hexagonal lutetium disilicide by PET-OMat-S (machine-learned potential) → formation energy per atom -0.43 eV/atom
hexagonal InGa2N3 [P6_3mc, hexagonal] by HSE06@PBE → theoretical largest gap near EF 1.649 eV, theoretical HOMO-LUMO energy gap ΔEHL 1.649 eV